{"formula": "baddeleyite (ZrO2)", "case": "calcium on the zirconium site", "xc": "r²SCAN with HSE06 band edges", "remark": "the host's gap may be too narrow; the carriers probably lie mostly on the host's atoms", "(0/2-) defect level above the top of the valence band [eV]": 1.17, "(0/2-) defect level below the bottom of the conduction band [eV]": 4.04}
{"formula": "scandium- and niobium-codoped HfO2, space group Pbcn (No. 60), cation-site fractions 3.12% Sc and 3.12% Nb", "case": "σ = 0, single SQS configuration, Hf30ScNbO64", "xc": "r²SCAN+rVV10", "Q_Bader(Sc), mean [e]": 2.15, "Q_Bader(Hf), mean [e]": 2.74, "Q_Bader(Nb), mean [e]": 2.91, "Q_Bader(O), mean [e]": -1.36}
{"formula": "ZnInGaO4", "sg": "R3m", "case": "sulfur on the oxygen site, site 3a, first shell 1 × Ga and 3 × Zn at 1.98 Å on average, μi = μi(elemental)", "xc": "rev-vdW-DF2 with HSE06 band edges", "remark": "not checked against measurements", "formation energy with the Fermi level at midgap [eV]": 2.79, "thermodynamically stable charge state at EF = E_VBM + Eg/2 [e]": 0.00}
{"formula": "gaseous Co(SiCl3)(CO)4", "case": "name: tetracarbonyl(trichlorosilyl)cobalt", "xc": "ωB97M-V//ωB97X-D3(BJ)", "ΔE for cation relaxation from the neutral equilibrium structure [eV]": -0.88, "energy change of the anion on relaxation from the neutral geometry [eV]": -0.78}
{"formula": "HF on GaN(0001) with the top Ga atoms 75% NH2- and 25% NH3-covered", "case": "0.95 intact molecules per nm²", "xc": "ωB97M-V//r²SCAN+rVV10", "remark": "not checked against measurements; the slab has an unscreened polarization field; at best metastable, as a reacted form is lower in r2SCAN+rVV10", "electronic adsorption energy ΔE_ads, exothermic negative [eV]": -0.36}
{"formula": "the aqueous cleavage of the Si-N bond of Si(OH)2F-NHSiH3 (a cluster model of silicon nitride) by acid hydrolysis with H3O⁺", "case": "3 further explicit waters, etchant at 1 mol/L, associative path", "xc": "r²SCAN-D4/SMD//B3LYP-D4", "remark": "this method missed its lab check", "relative Gibbs energy of the post-reaction complex (25 °C, separated reactants as zero) [kJ/mol]": -33.8}
{"formula": "H-terminated Si(100)-(2×1) (one H per dimer atom)", "case": "band of the Si-H stretch of SiH bonded to three Si (one mode per cell) at the reacting site after the step Si-H* + HfCp(NMe2)3 → Si-Hf(C5H5)(NMe2)2* + HNMe2, 1.2 nm² surface cell", "xc": "DFT (PBEsol)", "remark": "the product may have lower forms", "harmonic normal-mode frequency [cm^-1]": 2074}
{"formula": "the bcc Ta(110) / bcc W(110) junction", "case": "listed from the bottom up, strained by up to 2.1%, close-packed rows parallel", "xc": "PBEsol + Landauer transport", "remark": "the same calculation in r2SCAN missed its lab check; an idealized interface", "specific resistance [fΩ m²]": 1.03, "average reflection probability R for electrons incident from the lower Ta side [%]": 70.2, "average reflection probability R for electrons incident from the upper W side [%]": 40.0, "conductance per area from the Landauer formula [×10¹⁵ S/m²]": 0.5333}